Calculated properties

r2SCAN+U run on Li2Mn5O10 [P-1] finished: hole effective mass mh* at 2° to the [110] axis = 2.8 m₀
r2SCAN+rVV10 run on triclinic LiC5H3O4N2·H2O [P1, #1] finished: O–H nearest-neighbor distance = 0.98 Å, N–H nearest-neighbor distance = 1.03 Å, C–H nearest-neighbor distance = 1.08 Å, C–O nearest-neighbor distance = 1.23 Å, C–C nearest-neighbor distance = 1.36 Å, Li–O nearest-neighbor distance = 1.88 Å
r²SCAN run on rhombohedral Mg2CaLi2Si2 [R-3m, #166] finished: E_hull = 15 meV/atom, cohesive energy per atom = 2.93 eV/atom, ρ_calc = 1.90 g/cm3
r2SCAN+rVV10 run on monoclinic C13H19NO [Cc, #9] finished: conduction-band effective mass along the bc-plane normal = 1.4 m₀, me* along b = 2.1 m₀, conduction-band effective mass along c = 2.5 m₀